Computed values

| formula | symmetry | functional | result |
|---|---|---|---|
| Y2Rh2In3 | C2/m | DFT-r2SCAN | real part of the dielectric constant at a wavelength of 633 nm 0.96; imaginary relative permittivity (2nk) at 633 nm 13 |
| trigonal sodium barium chromium fluoride NaBaCrF6 | P312 | DFT-HSE06 | computed minimum direct band gap 5.99 eV |
| orthorhombic calcium cobalt tin oxide CaCoSnO4 | Imma | r2SCAN+U | closest Sn–O contact distance 2.05 Å; closest Co–O contact distance 2.13 Å; closest Ca–O contact distance 2.20 Å |
| trigonal magnesium cadmium arsenide MgCd2As2 | P-3m1 | r2SCAN shifted to the HSE06 gap | computed absorption threshold measured from the band-gap energy 0.21 eV; absorption threshold for vertical transitions at α = 10 μm⁻¹ 1.68 eV; α_dir(589 nm) 23 per μm; maximum theoretical PV efficiency for a 0.5-micrometer-thick absorber (direct absorption only) 11.8 % |
| monoclinic potassium aluminum phosphide K6AlP3 | P2_1/m | r2SCAN+rVV10 | closest Al–P contact distance 2.31 Å; nearest-neighbour spacing d(K–K) 3.15 Å; closest K–P contact distance 3.22 Å |
| orthorhombic VNiPd intermetallic | Pmmm | DFT-r2SCAN | average partial charge on vanadium by Bader partitioning 1.09 e; average partial charge on nickel by Bader partitioning -0.37 e; average partial charge on palladium by Bader partitioning -0.73 e |
| monoclinic cobalt tantalum oxide Co2Ta2O7 | C2/m | r2SCAN+U | energy above the ground-state hull 107 meV atom⁻¹; ρ 6.66 g/cm³; DFT+SOC formation energy -2.417 eV atom⁻¹ |
| orthorhombic Ti6C4P | Cmcm | DFT-r2SCAN | spectral reflectance R(λ) at 450 nm 47 %; spectral reflectance R(λ) at 550 nm 47 %; spectral reflectance R(λ) at 633 nm 48 %; spectral reflectance R(λ) at 650 nm 48 % |
| orthorhombic HfVFe intermetallic | Imma | DFT-r2SCAN | incompressibility 134 GPa |
| tetragonal Al2Pd2NiFeTi2 | P-4m2 | DFT-r2SCAN | plasma energy ħω_p 3.68 eV; rms electron group velocity at EF 3.60 ×10⁵ m/s; ρ0 × λ 13.6 ×10⁻¹⁶ Ω m²; minimum plasma energy ħω_p 3.67 eV; largest intraband plasma frequency 3.70 eV; ρ0λ along the best axis 13.3 ×10⁻¹⁶ Ω m² |
| orthorhombic thallium copper tin sulfide Tl2Cu2SnS4 | Ibam | DFT-r2SCAN | bulk/shear modulus ratio 3.03; speed of longitudinal sound waves 2.96 km/s; shear wave velocity 1.41 km/s; mean sound velocity vm 1.59 km/s; Debye temperature 167 K; minimum phonon thermal conductivity 0.40 W m-1 K-1 |
| SbAsTe3 | Pnma | r2SCAN+rVV10 shifted to the HSE06 gap | na(589 nm) 5.88; refractive index n along [010] at λ = 589 nm 4.95; refractive index n in the crystallographic c direction at λ = 589 nm 5.72 |